Simulation summary

| Formula | Symmetry | Case | Method | Remark | Result |
|---|---|---|---|---|---|
| CaMgW2O8 | I-4 | - | DFT-PBEsol | doubtful | hole mass (harmonic mean over directions) 1.922 m_e |
| Li2In2STe3 | C2 | - | DFT-PBEsol | - | hole mass (harmonic mean over directions) 0.336 m_e; shear modulus (Hill average) 12.08 GPa; Young's modulus (Hill average) 31.80 GPa; Poisson's ratio (Hill average) 0.316; longitudinal speed of sound in a polycrystal 3.117 km/s |
| BeAgAuGeS4 | I-4 | - | DFT-r2SCAN | - | hole mass (harmonic mean over directions) 0.369 m_e |
| LuInSe2 | R-3m | - | DFT-r2SCAN | - | hole mass (harmonic mean over directions) 0.222 m_e |
| SnAs4Se7 | P-3m1 | - | DFT (LDA) | doubtful: the gap is so narrow that the bands may be inverted | hole mass (harmonic mean over directions) 0.233 m_e |
| TiSi4C5 | I-4 | - | HLE17 | doubtful | hole mass (harmonic mean over directions) 1.339 m_e |
| CuMn2InTe4 | I-42m | - | DFT-r2SCAN | - | hole mass (harmonic mean over directions) 0.536 m_e; largest spin moment on one atom 4.435 μB |
| NaNCO | R3m | at 7.5 GPa | DFT (LDA) | - | hole mass (harmonic mean over directions) 1.867 m_e |
| LiAuO2 | Cmcm | - | DFT-PBEsol | doubtful | hole mass (harmonic mean over directions) 1.898 m_e |
| PbGeO4 | P21/c | - | DFT-HSE06 | doubtful | hole mass (harmonic mean over directions) 2.010 m_e |
| KNaZn2Sb2 | P-3m1 | - | DFT-PBEsol | - | hole mass (harmonic mean over directions) 0.108 m_e; shear modulus (Hill average) 20.75 GPa; Young's modulus (Hill average) 50.23 GPa; elastic constant C11 101.9 GPa; elastic constant C12 31.45 GPa |
| MgHgS2 | I-42d | - | DFT-r2SCAN | - | hole mass (harmonic mean over directions) 0.571 m_e |